With r²SCAN, we obtain for Sr2MgAu2 in C2/m a Bader volume averaged over Sr sites of 22.3 Å^3, a Bader volume averaged over Mg sites of 9.6 Å^3 and a Bader volume averaged over Au sites of 43.5 Å^3.

With r²SCAN, we obtain for NiPd₄Au intermetallic in Pmmm an unscreened intraband plasma energy of 5.41 eV, a smallest principal Drude plasma energy ħω_p of 5.00 eV, a plasmonic quality factor −ε1/ε2 at 633 nm of 0.59, a solar absorptance of an opaque sample of 30 %, a T_vis of a 10 nm film of 24 % and a spectral width of the indefinite-permittivity range of 0.00 eV.